First-principles data

| formula | system | functional | remark | result |
|---|---|---|---|---|
| heavily doped ZnTe (F-43m) with 1.56% substitution of Te by Br ([Br] = 2.8×10²⁰ cm⁻³) | ordered neutral dopants, r2SCAN+rVV10 lattice parameters of the pristine host, spin-orbit coupling neglected | LAK on r²SCAN geometries | the same calculation in HSE06 missed its lab check; the sampled k-points may miss some valleys | upward shift of the absorption onset energy (pristine host, same electron density, uniform neutralising background) 0.432 eV; m*e,opt of the undoped host at matched carrier density with jellium compensation 0.234 m0; unscreened ωp of the jellium-compensated pristine host at equal electron concentration 1.28 eV |
| InN (space group P63mc) with 2.78% Si occupancy of the In sites (8.9×10²⁰ Si atoms per cm³) | non-SOC calculation, ordered array of neutral impurities, host at its undoped r2SCAN lattice constants | LAK on r²SCAN geometries | the same calculation in HSE06 missed its lab check | optical bandgap increase with EF raised rigidly in the undoped host bands to give the same electron count 1.673 eV; optical effective mass of the undoped host in the rigid-band approximation at the same electron concentration 0.413 m0; unscreened plasma energy of the undoped host in the rigid-band approximation at the same electron concentration 1.72 eV |
| cubic ZnS (F-43m) with I on 3.12% of the S sites (8.0×10²⁰ cm⁻³) | periodic array of neutral dopants, at the undoped r2SCAN lattice, no spin-orbit coupling | TASK on r²SCAN geometries | the same calculation in HSE06 missed its lab check; the sampled k-points may miss some valleys | upward shift of the absorption onset energy (pristine host, same electron density, uniform neutralising background) 0.941 eV; m*e,opt of the undoped host at matched carrier density with jellium compensation 0.483 m0; unscreened ωp of the jellium-compensated pristine host at equal electron concentration 1.51 eV |
| ZnO (space group P63mc) with 1.39% Mo occupancy of the Zn sites (5.9×10²⁰ Mo atoms per cm³) | ordered neutral dopants, r2SCAN lattice parameters of the pristine host, site symmetry 3m, spin-orbit coupling neglected | TASK on r²SCAN geometries | the same calculation in HSE06 missed its lab check | optical bandgap increase with EF raised rigidly in the undoped host bands to give the same electron count 1.281 eV; optical effective mass of the undoped host in the rigid-band approximation at the same electron concentration 0.460 m0; unscreened plasma energy of the undoped host in the rigid-band approximation at the same electron concentration 1.88 eV |
| V-doped ZnO (P63mc, 6.25% of Zn sites substituted, 2.6×10²¹ cm⁻³) | non-SOC calculation, ordered array of neutral impurities, host at its undoped r2SCAN lattice constants | HSE06 on r²SCAN geometries | this method missed its lab check | optical bandgap increase with EF raised rigidly in the undoped host bands to give the same electron count 1.999 eV; optical effective mass of the undoped host in the rigid-band approximation at the same electron concentration 0.550 m0; unscreened plasma energy of the undoped host in the rigid-band approximation at the same electron concentration 2.57 eV |
| SnO2:P (P42/mnm, 2.08% of Sn sites, [P] = 5.7×10²⁰ cm⁻³) | non-SOC calculation, ordered array of neutral impurities, host at its undoped r2SCAN lattice constants | r²SCAN | the same calculation in HSE06 missed its lab check | optical bandgap increase with EF raised rigidly in the undoped host bands to give the same electron count 1.027 eV; optical effective mass of the undoped host in the rigid-band approximation at the same electron concentration 0.344 m0; unscreened plasma energy of the undoped host in the rigid-band approximation at the same electron concentration 1.52 eV |
| ZnTe (F-43m) with 6.25% of the Te atoms replaced by Cl (1.1×10²¹ cm⁻³) | ordered neutral dopants, r2SCAN+rVV10 lattice parameters of the pristine host, spin-orbit coupling neglected | HSE06 on r²SCAN geometries | this method missed its lab check; the sampled k-points may miss some valleys | upward shift of the absorption onset energy (pristine host, same electron density, uniform neutralising background) 0.785 eV; m*e,opt of the undoped host at matched carrier density with jellium compensation 0.275 m0; unscreened ωp of the jellium-compensated pristine host at equal electron concentration 2.36 eV |
| rutile GeO2 (P42/mnm) with F on 2.08% of the O sites (1.5×10²¹ cm⁻³) | periodic array of neutral dopants, at the undoped r2SCAN lattice, no spin-orbit coupling | LAK on r²SCAN geometries | the same calculation in HSE06 missed its lab check | optical bandgap increase with EF raised rigidly in the undoped host bands to give the same electron count 1.502 eV; optical effective mass of the undoped host in the rigid-band approximation at the same electron concentration 0.490 m0; unscreened plasma energy of the undoped host in the rigid-band approximation at the same electron concentration 2.05 eV |
| heavily doped InSb (F-43m) with 3.12% substitution of Sb by Ge ([Ge] = 4.5×10²⁰ cm⁻³) | ordered neutral dopants, r2SCAN+rVV10 lattice parameters of the pristine host, spin-orbit coupling neglected | TASK on r²SCAN geometries | the same calculation in HSE06 missed its lab check | upward shift of the absorption onset energy 0.371 eV; m*h,opt 0.363 m0; intraband plasma frequency 1.31 eV |
| Zn2SnO4 (P4122) with Sb on 6.25% of the Sn sites (7.7×10²⁰ cm⁻³) | periodic array of neutral dopants, at the undoped r2SCAN lattice, no spin-orbit coupling | TASK on r²SCAN geometries | the same calculation in HSE06 missed its lab check | optical bandgap increase with EF raised rigidly in the undoped host bands to give the same electron count 0.881 eV; optical effective mass of the undoped host in the rigid-band approximation at the same electron concentration 0.416 m0; unscreened plasma energy of the undoped host in the rigid-band approximation at the same electron concentration 1.60 eV |
| R3m-structured InGaZnO4 with 4.9×10²⁰ Sb atoms per cubic centimeter in place of 4% of its Zn atoms | non-SOC calculation, crystal with distinct Ga and Zn layers, ordered array of charge-neutral dopants, local symmetry Cs, undoped lattice constants from r2SCAN | TASK on r²SCAN geometries | the same calculation in HSE06 missed its lab check | optical bandgap increase with EF raised rigidly in the undoped host bands to give the same electron count 0.721 eV; optical effective mass of the undoped host in the rigid-band approximation at the same electron concentration 0.369 m0; unscreened plasma energy of the undoped host in the rigid-band approximation at the same electron concentration 1.35 eV |
| GaAs (F-43m) with Ca on 6.25% of the Ga sites (1.4×10²¹ cm⁻³) | periodic array of neutral dopants, at the undoped r2SCAN lattice, no spin-orbit coupling | TASK on r²SCAN geometries | the same calculation in HSE06 missed its lab check | upward shift of the absorption onset energy 0.562 eV |